DFT results

At the DFT-PBE level, ordered Sn0.125Si0.875 (No. 146) shows a theoretical gap between the highest occupied and lowest unoccupied levels of 0.000 eV.
According to DFT-PBEsol, neutral Sn on the Te site (site 1 of 3) in Pt1 S2 Sn1 Te2 (No. 8) (calculated in a cell of 24 atoms) has a theoretical gap between the highest occupied and lowest unoccupied levels of 0.000 eV.